LAK with a full core hole on r2SCAN geometries gives an O atom (neighbours Ga at 1.93 Å (which has 4 O), Ga at 1.96 Å (4 O), Ga at 2.00 Å (5 O); 1.98 Å from the defect) at an O vacancy (charge +2; the missing O was bonded to 3 Ga; nearest metals Ga at 1.8 Å, Ga at 2.0 Å, Ga at 2.3 Å, Ga at 2.5 Å and Ga at 3.2 Å) in amorphous InGaO_x (In/Ga = 1/5) (remark: such values missed their lab check; a learned potential made the glass; includes a lasting rearrangement of the glass) an O K-edge onset energy relative to that of the same atom in the defect-free cell of -0.24 eV and an O K-edge NEXAFS centroid shift referenced to the same atom without the defect of -0.75 eV.
harmonic transition-state theory on r2SCAN+rVV10//rev-vdW-DF2 gives the reaction Rh(cod)(Cp)* → Rh(cyclo[CH2CH2CHCHCH2CHCHCH])(Cp)* + H* on Rh(211) precovered with 7.3 CO per nm² (1.78 nm² cell, cod: 1,5-cyclooctadiene) (remark: the same calculation in rev-vdW-DF2 missed its lab check on clean surfaces' barriers; an adsorbate's ring lies on the surface, and has nearly left its metal; the barrier may be far too high, as the path may not begin at the reactant's lowest pose; the slab's lower magnetic state isn't used; may be too fast, as any rise to the separated fragments isn't counted) a log₁₀ of the forward rate constant k_f (s⁻¹) at 200 °C of 6.2, a log₁₀ of the forward rate constant k_f (s⁻¹) at 300 °C of 7.3 and a log₁₀ of the forward rate constant k_f (s⁻¹) at 400 °C of 8.1.